DFT results

Task: estimate the r2SCAN result for CaW2Al4 (I4/mmm).
Answer: states at the Fermi level per eV per atom of its element (Ca 3d) 0.22, states at the Fermi level per eV per atom of its element (W 5d) 1.17 and states at the Fermi level per eV per atom of its element (Al 3p) 0.15

Q: What does r2SCAN give for BaMgAgGa2 (Imm2)?
A: The wavelength (dip in reflectance) is 700 nm and the reflectance (dip in reflectance) is 49 %.